Computed values

1. O vacancy with added N near the amorphous SiO2/amorphous InGaZnO4 interface (model 2), 6.6 Å into the amorphous InGaZnO4 from interface 1: r²SCAN (remark: one site in one model; shallow levels aren't counted; includes a wider rearrangement of the stack) stable charge with the Fermi level at the VBM of amorphous InGaZnO4 4 e, stable charge with the Fermi level at the CBM of amorphous InGaZnO4 -1 e
2. O vacancy with added H near the amorphous Al2O3/amorphous InGaZnO4 interface, 2.5 Å into the amorphous InGaZnO4 from interface 2: HISS (remark: one site in one model; shallow levels aren't counted; the passivant doesn't stay bonded at the defect; includes a wider rearrangement of the stack; its depth differs with its charge) stable charge with the Fermi level at the VBM of amorphous InGaZnO4 3 e, stable charge with the Fermi level at the CBM of amorphous InGaZnO4 1 e